| Formula | Symmetry | System | Method | Remark | Mean electron mass [electron masses] |
|---|---|---|---|---|---|
| GeZnO2 | P3m1 | on the lattice of CdZnO2 | r2SCAN | doubtful: this method may have relaxed the cell to another structure than the given one | 0.37 |